Computed values

r2SCAN+U predicts that La12Ni6O25 (C222) has an electrons per atom (filled shells, O 2p) of 4.9 and a band centre from the Fermi level (filled shells, O 2p) of -2.84 eV.
r2SCAN shifted to the HSE06 gap + SOC predicts that Rb2OsF8 (Imm2) has a refractive index at 589 nm (along a) of 1.59, a refractive index at 589 nm (along b) of 1.59 and a refractive index at 589 nm (along c) of 1.55.
DFT-r2SCAN predicts that 121Sb Mössbauer spectroscopy of La5Au2Sb (I4/mcm) has an isomer shift against InSb (Sb) of 1.40 mm/s, a quadrupole coupling (Sb) of 2.52 mm/s, a field gradient Vzz (Sb) of -5.75 ×10²¹ V/m² and a field gradient's asymmetry (Sb) of 0.00.
DFT-r2SCAN predicts that Pt6AgZn (P4/mmm) has a colour CIELAB (L*) of 87, a colour CIELAB (a*) of 2, a colour CIELAB (b*) of 3 and a colour CIELAB (C*) of 4.